Simulation summary

optB88-vdW//rev-vdW-DF2 run on the reaction CCHN* → CHC* + N* on Co/Si-terminated CoSi2(110) (remark: not checked against measurements) finished: ΔrE for separately adsorbed species = 0.61 eV
HSE06 on r²SCAN geometries run on amorphous InGaO_x (In/Ga = 1/2), O atom (neighbours Ga at 1.87 Å (which has 5 O), Ga at 1.87 Å (3 O), Ga at 1.88 Å (4 O); 2.77 Å from the defect) at an O vacancy holding one H (charge 0; as H on metal; the missing O was bonded to 2 In and 2 Ga; nearest metals Ga at 1.8 Å, In at 2.0 Å, In at 2.3 Å, Ga at 2.5 Å and Ga at 3.7 Å) (remark: not checked against measurements; a learned potential made the glass; it may ionize in a larger cell; this form is never the stable one in HSE06) finished: ¹⁷O a_iso = -89.0 MHz, ¹⁷O hyperfine principal value (smallest in magnitude) = -79.0 MHz, intermediate-magnitude principal component of the oxygen-17 hyperfine interaction = -80.0 MHz, ¹⁷O hyperfine tensor eigenvalue of greatest magnitude = -108 MHz